DFT results

A (001)-oriented film of O1 Ti3 Zn2 (thickness t ≈ 8 Å (ordered-cell indices)) was studied in HISS, where its computed E_gap equals 0.00 eV.
Within HLE17, the (11-20) surface plane of Bi1 Cs1 S1 Te1 in No. 160 (thickness t = 8.7 Å) is found to have a computed E_gap of 2.10 eV.
Within HSE06, the (11-20) surface plane of Co2 Ge2 Sc1 Zn1 in No. 164 (thickness t = 4.0 Å) is found to have a computed E_gap of 0.00 eV.
Within HSE06, In4 La5 Sr1 in No. 123 is found to have a computed E_gap of 0.00 eV.
Ag2 Sr1 Te2 in No. 139 was studied in DD-r2SCANH, where its computed E_gap equals 1.38 eV.
Within LDA, the (100) surface plane of Ag1 Hf1 Zr1 in No. 107 (thickness t = 6.4 Å) is found to have a computed E_gap of 0.00 eV.
The (11-20) surface plane of Na2 O2 Sr1 in No. 164 (thickness t = 7.5 Å) was studied in HISS+SOC, where its computed E_gap equals 3.58 eV.
Within LDA, Fe1 Sc1 Si2 Zr1 in No. 12 is found to have a computed E_gap of 0.00 eV.